Simulation summary

crystal & space group & case & theory & WF [eV] \\
\hline
Mg2IrZn2 & C2/c & (001) surface, 9.9 Å film & r2SCAN+SOC & 4.0 \\
NbRh & P2/m & (001) surface, 4.5 Å film & r2SCAN & 4.5 \\
scandium digermanide (ScGe2) & Cmcm, orthorhombic & (100) surface, thickness t = 5.8 Å & optB86b-vdW & 4.2 \\
Nb4B2SnAs (11-20) & P-6m2, hexagonal & thickness t = 6.6 Å & r2SCAN & 4.0 \\
Ca2Al3 (100) & Fdd2, orthorhombic & thickness t = 7.6 Å & r2SCAN+D4 & 3.0 \\
Ag4CuIn (11-20) & P3m1, trigonal & thickness t = 8.8 Å & vdW-DF2 & 4.5 \\
Hf2TaRu (110) & P4/mmm, tetragonal & thickness t = 4.5 Å & r2SCAN & 4.0 \\
Sc2Au3Ag & - & (110)-oriented film, ~12 Å thick & r2SCAN & 4.2 \\